{"formula": "BaHgSnS4", "sg": "Ama2", "case": "Pb-for-Ba substitution, 1-in-4 replacement", "xc": "r2SCAN+SOC", "substitution energy E_sub [eV]": 4.5}
{"formula": "CaCuO2", "sg": "P4/mmm", "case": "Pt-for-Ca substitution, 1-in-8 replacement", "xc": "r2SCAN meta-GGA", "substitution energy E_sub [eV]": 7.7}
{"formula": "Ta3Nb5As3P5", "sg": "P1", "case": "Bi-for-P substitution (next to 6 Nb), 1-in-10 replacement", "xc": "DFT (PBEsol)", "substitution energy E_sub [eV]": 3.8}
{"formula": "W2SSeTe2", "sg": "P3m1", "case": "Cl substituting for S, 1 in 4", "xc": "r2SCAN+D3(BJ)", "substitution energy E_sub [eV]": 1.4}